an unsupported 6-cation-layer HfO2 (-111) slab cleaved from the monoclinic P21/c phase (each surface carrying 2 added H2O per 44 Å²) was studied in LDA on r2SCAN+rVV10 geometries (remark: not checked against measurements; sensitive to the arrangement of H), where its size of the vacuum-level shift from one face to the other equals 0.00 eV.